We ran HSE on Cu2Ni3Co(11-20) (P3m1, trigonal) (4.9 Å thick layer) and found that its near-Fermi-level density of states (DOS, window half-width ≈ 0.2 eV) is 0.324 states/eV per atom, its spin polarization ratio near the Fermi energy is 2.81 % and its largest local spin magnetic moment μ_spin is 2.257 μB.
When VTiNb2O8(010) (Cmmm, orthorhombic) (10.0 Å thick layer) is calculated with GGA-PBEsol, the near-Fermi-level density of states (DOS, window half-width ≈ 0.2 eV) is 0.364 states/eV per atom, the spin polarization ratio near the Fermi energy is 94.05 % and the largest local spin magnetic moment μ_spin is 1.469 μB.
We ran DFT-LDA on In2Ni2Mg3(11-20) (R-3m, rhombohedral) (11.2 Å thick layer) and found that its near-Fermi-level density of states (DOS, window half-width ≈ 0.2 eV) is 0.454 states/eV per atom.
We ran HSE on CrNbSi(10-10) (P-62m, hexagonal) (11.4 Å thick layer) and found that its near-Fermi-level density of states (DOS, window half-width ≈ 0.2 eV) is 0.281 states/eV per atom, its spin polarization ratio near the Fermi energy is -36.80 % and its largest local spin magnetic moment μ_spin is 2.935 μB.
We ran HSE03 on the (110) surface of MgNb2Ir3 (P4/mmm) (8.2 Å film) (remark: doubtful) and found that its near-Fermi-level density of states (DOS, window half-width ≈ 0.2 eV) is 0.491 states/eV per atom.
When RhCaGeSi2 (I4mm, tetragonal) is calculated with WC, the near-Fermi-level density of states (DOS, window half-width ≈ 0.2 eV) is 0.396 states/eV per atom.
When the (110) surface of Pt2Ni5Ga2 (C2/m) (6.8 Å film) is calculated with r²SCAN, the near-Fermi-level density of states (DOS, window half-width ≈ 0.2 eV) is 1.338 states/eV per atom.
We ran vdW-DF-C09 on RhRu5(10-10) (R32, rhombohedral) (8.1 Å thick layer) and found that its near-Fermi-level density of states (DOS, window half-width ≈ 0.2 eV) is 1.489 states/eV per atom.
When ordered AlP0.5As0.5(11-20) (P-6m2, hexagonal) (10.9 Å thick layer) is calculated with DFT-LDA (remark: doubtful), the near-Fermi-level density of states (DOS, window half-width ≈ 0.2 eV) is 0.293 states/eV per atom.
When CuAgCo2(11-20) (R-3m, rhombohedral) (6.5 Å thick layer) is calculated with GGA-PBEsol, the near-Fermi-level density of states (DOS, window half-width ≈ 0.2 eV) is 0.991 states/eV per atom, the spin polarization ratio near the Fermi energy is -70.00 % and the largest local spin magnetic moment μ_spin is 1.847 μB.
When a (101)-oriented film of AgSr2 (t ≈ 10 Å, outermost Sr atoms replaced with La) is calculated with r²SCAN, the near-Fermi-level density of states (DOS, window half-width ≈ 0.2 eV) is 1.159 states/eV per atom.
We ran r²SCAN on PdRh2(0001) (P-3m1, trigonal) (6.6 Å thick layer) and found that its near-Fermi-level density of states (DOS, window half-width ≈ 0.2 eV) is 2.275 states/eV per atom.
When CrW2TiN2 (P4mm, tetragonal) is calculated with r²SCAN, the near-Fermi-level density of states (DOS, window half-width ≈ 0.2 eV) is 0.326 states/eV per atom.
We ran DFT-LDA on Au2RhSc(100) (I4/mmm, tetragonal) (7.8 Å thick layer) and found that its near-Fermi-level density of states (DOS, window half-width ≈ 0.2 eV) is 0.564 states/eV per atom.
We ran r²SCAN on AgBa2(010) (Pnma, orthorhombic) (9.5 Å thick layer) and found that its near-Fermi-level density of states (DOS, window half-width ≈ 0.2 eV) is 1.187 states/eV per atom.
When Ga2Ag7Au2(010) (C2/m, monoclinic) (8.0 Å thick layer) is calculated with vdW-DF-C09 (remark: doubtful), the near-Fermi-level density of states (DOS, window half-width ≈ 0.2 eV) is 0.346 states/eV per atom.
We ran HSE12s on In3Pd2Ca3Ge (P-62m, hexagonal) (remark: doubtful) and found that its near-Fermi-level density of states (DOS, window half-width ≈ 0.2 eV) is 0.319 states/eV per atom.
When molybdenum hemicarbide(10-10) (P-31m, trigonal) (13.5 Å thick layer) is calculated with r²SCAN, the near-Fermi-level density of states (DOS, window half-width ≈ 0.2 eV) is 0.691 states/eV per atom.
When the (11-20) surface of Ti4InGeN2 (P-6m2) (4.5 Å film) is calculated with r2SCAN+SOC, the near-Fermi-level density of states (DOS, window half-width ≈ 0.2 eV) is 0.669 states/eV per atom.
When the (010) surface of NiCu5 (Amm2) (7.5 Å film) is calculated with vdW-DF2, the near-Fermi-level density of states (DOS, window half-width ≈ 0.2 eV) is 0.453 states/eV per atom.
We ran HSE12s on AgSr4(101) (I4/m, tetragonal) (11.2 Å thick layer) and found that its near-Fermi-level density of states (DOS, window half-width ≈ 0.2 eV) is 1.049 states/eV per atom.
We ran r²SCAN on the (11-20) surface of ScMoC2 (P63/mmc) (7.8 Å film) and found that its near-Fermi-level density of states (DOS, window half-width ≈ 0.2 eV) is 0.558 states/eV per atom.
We ran HSE on Sn3PtRu2Mg3(10-10) (P-62m, hexagonal) (12.9 Å thick layer) (remark: doubtful) and found that its near-Fermi-level density of states (DOS, window half-width ≈ 0.2 eV) is 0.372 states/eV per atom.
We ran r²SCAN on RhTi2 (Cmcm, orthorhombic) and found that its near-Fermi-level density of states (DOS, window half-width ≈ 0.2 eV) is 0.832 states/eV per atom.